Computed values

According to GGA-PBEsol, Hf5Ge3 (P63/mcm) (at 4 GPa) has a volume of 18.0 Å³ per atom.
According to GGA-PBEsol, La2RhPdB2N2 (#115) has an elastic stiffness constant C33 of 303.5 GPa, an elastic stiffness constant C44 of 68.51 GPa, a Poisson's ratio (Voigt–Reuss–Hill average) of 0.310, a longitudinal acoustic velocity (polycrystalline average) of 5.813 km s⁻¹, a S-wave velocity of the polycrystalline material of 3.051 km s⁻¹ and a Debye temperature from elastic wave velocities of 423.1 K.